Simulation summary

Rb2Zn2W3O12 (space group No. 146)
functional: DFT-r2SCAN
formation energy: -2.18 eV per atom

CaThPt2Sb2 (space group No. 115)
functional: optB86b-vdW
formation energy: -1.03 eV per atom

Li2MnPO3N (space group No. 31)
functional: r2SCAN+rVV10
formation energy: -1.96 eV per atom

MgRhGa (space group P4/nmm)
functional: DFT-r2SCAN
formation energy: -0.57 eV per atom

Li7Al (space group Pm-3)
functional: DFT-PBE
formation energy: -0.02 eV per atom

KFeAlH6 (space group No. 216), treated as non-magnetic
functional: DFT-PBE
formation energy: 0.16 eV per atom

La2ZnAs4 (space group No. 119)
functional: DFT-r2SCAN
formation energy: -1.08 eV per atom

AgAsTeO6 (space group No. 146)
functional: DFT-r2SCAN
formation energy: -0.96 eV per atom

CrThS3 (space group No. 11)
functional: DFT-r2SCAN
formation energy: -1.73 eV per atom

GdMoN2S (space group No. 63)
functional: DFT-PBE
formation energy: -1.11 eV per atom

CaMoN2 (space group No. 187), treated as non-magnetic
functional: DFT-r2SCAN
formation energy: -1.06 eV per atom

MgSn7 (space group No. 225)
functional: DFT-PBE
formation energy: 0.03 eV per atom